Computed values

[GGA-PBEsol] Zr3W3C5 (space group Cm), (001) biaxial strain, ε = +2%: atomic volume = 12.5 A^3/atom
[GGA-PBEsol] Ca2TaPbO6 (space group R3) (remark: doubtful: the average over energy may be far from the value at the Fermi level itself, and can even change the other way): density of states within about 0.2 eV of the Fermi energy = 0.362 states/eV per atom
[PBEsol+DMFT] K2BaMnV2O8 (space group P-3m1): largest paramagnetic-state d-shell local moment at long times = 4.800 μB, max. d-shell μ_inst = 4.821 μB
[evGW@r²SCAN] ScAgSe2 (space group P3m1): calculated band gap = 2.91 eV
[GGA-PBEsol] FeZn6 (space group Fm-3m): atomic volume = 14.0 A^3/atom
[WC] AuCd4 (space group I4/m): density of states within about 0.2 eV of the Fermi energy = 0.368 states/eV per atom
[GAM] Ba2RuHgN (space group P4/mmm): compression modulus = 46 GPa
[MEAM (force field)] Mo3Pt5 (space group Pbam): frequency of the lowest Γ-point optical mode (negative values denote imaginary frequencies) = 43.06 1/cm